Computed values

- SrCrCoPdP3 (#57): r2SCAN mass density 5.54 g cm⁻³, energy relative to the most stable decomposition products 115 meV per atom, cohesive energy 4.15 eV per atom, total density of states (TDOS) at EF 0.35 per eV per atom
- Ca2CuNiN2 (P42/mnm): r2SCAN mass density 4.28 g cm⁻³, energy relative to the most stable decomposition products 24 meV per atom, cohesive energy 4.40 eV per atom, total density of states (TDOS) at EF 0.29 per eV per atom
- AgMg2InS4 (Cm): r2SCAN mass density 3.52 g cm⁻³, energy relative to the most stable decomposition products 37 meV per atom, cohesive energy 3.65 eV per atom
- ZnHf2O5 (#36): r2SCAN mass density 9.43 g cm⁻³
- GeF4 (Cmce), no spin: r²SCAN+rVV10 mass density 4.34 g cm⁻³, cohesive energy 4.08 eV per atom; vs measured: GeF4 (I-43m): density = 3.148 g/cm³ (solid)
- MgHfZn2 (#63): r2SCAN mass density 7.76 g cm⁻³, energy relative to the most stable decomposition products 61 meV per atom, cohesive energy 2.91 eV per atom, total density of states (TDOS) at EF 0.52 per eV per atom
- Sr2CuNiCoFeN4 (#1): r2SCAN mass density 5.62 g cm⁻³, energy relative to the most stable decomposition products 74 meV per atom, cohesive energy 4.44 eV per atom, total density of states (TDOS) at EF 0.18 per eV per atom
- CuWO3 (#99): r2SCAN mass density 7.29 g cm⁻³, energy relative to the most stable decomposition products 97 meV per atom, cohesive energy 5.83 eV per atom, total density of states (TDOS) at EF 0.14 per eV per atom
- Ti3Cu (#223): r2SCAN mass density 5.58 g cm⁻³, cohesive energy 4.54 eV per atom, total density of states (TDOS) at EF 1.097 per eV per atom
- Co2VO4 (#31): r²SCAN+U mass density 5.23 g cm⁻³, energy relative to the most stable decomposition products 53 meV per atom
- inverse spinel NiFe2O4 (#91): r²SCAN+U mass density 5.34 g cm⁻³, energy relative to the most stable decomposition products -32 meV per atom; vs measured: NiFe2O4 (Fd-3m): density = 5.38 g/cm³ (theoretical (fully dense) density)
- CuO (#15): r²SCAN+U mass density 6.64 g cm⁻³; vs measured: CuO (tenorite, C2/c): density = 6.509 g/cm³ (299 K, X-ray density)
- MgZnScAlS5 (P3m1): r2SCAN mass density 2.92 g cm⁻³, energy relative to the most stable decomposition products 77 meV per atom, cohesive energy 4.32 eV per atom
- W2NiCu (#2): r2SCAN mass density 14.92 g cm⁻³, energy relative to the most stable decomposition products 83 meV per atom, cohesive energy 6.06 eV per atom, total density of states (TDOS) at EF 0.57 per eV per atom
- Y6ZrO12 (R-3): r2SCAN mass density 5.17 g cm⁻³, cohesive energy 6.98 eV per atom
- ZrMnSn (#62): r2SCAN mass density 7.28 g cm⁻³, cohesive energy 4.47 eV per atom, total density of states (TDOS) at EF 0.251 per eV per atom
- Zr2CrGe2C (#166): r2SCAN mass density 6.61 g cm⁻³, energy relative to the most stable decomposition products 90 meV per atom, cohesive energy 5.61 eV per atom, total density of states (TDOS) at EF 0.34 per eV per atom
- GaHfF7 (#29): r²SCAN+rVV10 mass density 5.89 g cm⁻³, energy relative to the most stable decomposition products 12 meV per atom, cohesive energy 5.35 eV per atom
- Ca2La2O5 (#2): r2SCAN mass density 5.18 g cm⁻³, cohesive energy 6.34 eV per atom
- VTe (#129): r²SCAN+rVV10 mass density 5.79 g cm⁻³, energy relative to the most stable decomposition products 310 meV per atom, cohesive energy 4.02 eV per atom
- Ba2FeCrO5 (#51): r²SCAN+U mass density 5.48 g cm⁻³, energy relative to the most stable decomposition products 19 meV per atom
- Pt2MnAl (#139): r2SCAN mass density 13.37 g cm⁻³, energy relative to the most stable decomposition products 54 meV per atom, cohesive energy 5.43 eV per atom, total density of states (TDOS) at EF 0.26 per eV per atom
- PtAu2O5 (#14): r2SCAN mass density 10.70 g cm⁻³, energy relative to the most stable decomposition products 36 meV per atom, cohesive energy 3.63 eV per atom
- Fe5AlMo2O12 (#146): r²SCAN+U mass density 5.50 g cm⁻³